Calculated properties

[r2SCAN] orthorhombic barium nickel germanide Ba3Ni4Ge4 [Immm]: minimum nickel–germanium bond distance d_min = 2.39 Å, minimum barium–nickel bond distance d_min = 3.22 Å, minimum barium–germanium bond distance d_min = 3.29 Å
[r2SCAN] monoclinic TiNi6Zn5 intermetallic [P2/m]: minimum nickel–zinc bond distance d_min = 2.48 Å, minimum titanium–nickel bond distance d_min = 2.50 Å
[r2SCAN] monoclinic La3Ir2In3 intermetallic [C2/m]: minimum iridium–indium bond distance d_min = 2.70 Å, minimum lanthanum–iridium bond distance d_min = 2.73 Å, minimum lanthanum–indium bond distance d_min = 3.30 Å, minimum In–In interatomic distance = 3.39 Å
[r2SCAN] rhombohedral BaZn(SeO4)2 [R-3]: minimum selenium–oxygen bond distance d_min = 1.65 Å, minimum zinc–oxygen bond distance d_min = 2.09 Å, minimum barium–oxygen bond distance d_min = 2.94 Å